formula, symmetry, functional, calculated smallest direct gap [eV]
cubic Li6AsPO8, P23, vdW-DF, 4.069